Calculated properties

Within DD-r2SCANH, Be5O5H (Cm) is found to have an E_g^dir − E_g (DD-r2SCANH) of 0.48 eV.
Within DD-r2SCANH with spin-orbit coupling, ZnSiSe3 (Cm) is found to have an E_g^dir − E_g (DD-r2SCANH) of 0.02 eV.
Within DD-r2SCANH with spin-orbit coupling, AgAlGe2As4 (I-4) is found to have an E_g^dir − E_g (DD-r2SCANH) of 0.00 eV.
Within DD-r2SCANH with spin-orbit coupling, GaSiAsSe (R3m) is found to have an E_g^dir − E_g (DD-r2SCANH) of 0.77 eV.